Computed values

α-cristobalite SiO2(101) with 4.9 single silanols per nm², band of the O-H stretch of OH bonded to Hf and Si (one mode per cell) at the reacting site before the step O-Hf(OMe)3* → O-HfH(OMe)2* + H2C=O (earlier: Hf(OMe)4 monomer binds at O-H and loses OMe as MeOH), 1.6 nm² cell by rev-vdW-DF2 (remark: such values missed their lab check in r2SCAN+rVV10) => harmonic wavenumber 3567 cm-1